DFT results

DFT (r2SCAN) predicts that Ti5Ni3 (I4/mcm) has a position of the reflectivity dip of 430 nm and a reflectance at the local minimum of the reflection spectrum of 53 %.
DFT (r2SCAN) gives Nb2IrB2 (P4/mbm) a position of the reflectivity dip of 500 nm and a reflectance at the local minimum of the reflection spectrum of 49 %.
DFT (r2SCAN) predicts that ScRuPdAl (F-43m) has a position of the reflectivity dip of 400 nm and a reflectance at the local minimum of the reflection spectrum of 40 %.
DFT (r2SCAN) predicts that Mg2Au4ZnGe (R-3m) has a position of the reflectivity dip of 740 nm and a reflectance at the local minimum of the reflection spectrum of 71 %.